Calculated properties

## α-Ga2O3, cobalt substitutional on gallium (CoGa), with the pure elements as reservoirs
rev-vdW-DF2 with HSE06 band edges results
remark: not checked against measurements
formation energy with Fermi level in mid gap: 2.26 eV
most stable charge with Fermi level in mid gap: 0.00 e

## YAl3N4 (Cm), gadolinium substitutional on yttrium (GdY), an ordered alloy, with the pure elements as reservoirs
HSE06 results
remark: a hybrid suits this metal reservoir poorly; the guest's 4f shell is frozen; not checked against measurements
formation energy with Fermi level in mid gap: 0.53 eV
most stable charge with Fermi level in mid gap: 0.00 e
formation energy with Fermi level at valence band top (charge 0): 0.53 eV

## Zn4SeS3 (P-43m), Pd on Zn's site, an ordered alloy, with the pure elements as reservoirs
rev-vdW-DF2 with HSE06 band edges results
remark: not checked against measurements
formation energy with Fermi level in mid gap: 2.67 eV
most stable charge with Fermi level in mid gap: -1 e

## Ga7AlAs8 (F-43m), tellurium substitutional on arsenic (TeAs), an ordered alloy, on the 16e site with 4 Ga neighbours at a mean 2.46 Å, with the pure elements as reservoirs
rev-vdW-DF2 with HSE06 band edges results
remark: not checked against measurements
formation energy with Fermi level in mid gap: 0.54 eV
most stable charge with Fermi level in mid gap: 1 e